DFT results

wurtzite-stannite Ag2HgSnSe4
functional: r2SCAN+rVV10, with independent particles
imaginary part of the film's refractive index at 365 nm: 1.11
n (film, λ = 365 nm): 2.74

NbW5(1 3 3) (Cmmm, no. 65)
functional: r2SCAN+rVV10
work function Φ: 4.26 eV

Ca4MgSn3 (I4/mcm)
functional: DFT-r2SCAN
magnetic moment: 0.00 μB/atom

Ca2InPN4 (Pmn21)
functional: DFT-HSE06
average volume per atom: 14.2 Å³/atom